{"formula": "GaScO₃", "sg": "P6₃/mmc, #194", "xc": "DFT (PBE)", "energy relative to the R3c structure [meV/atom]": -42.68}
{"formula": "cubic perovskite AlBiO₃", "xc": "MACE-MPA-0+D3(BJ) (machine-learned potential)", "energy relative to the R3c structure [meV/atom]": 62.08}
{"formula": "lithium metatantalate", "sg": "P4/mbm, #127", "xc": "AM05", "energy relative to the R3c structure [meV/atom]": 75.42}
{"formula": "LiNbO3", "sg": "P4/mbm", "xc": "MS2", "remark": "doubtful: it includes the strain energy of another functional's geometry", "energy relative to the R3c structure [meV/atom]": 123.2}
{"formula": "RuTiO₃", "sg": "R-3, #148", "xc": "r2SCAN meta-GGA", "energy relative to the R3c structure [meV/atom]": 107.0}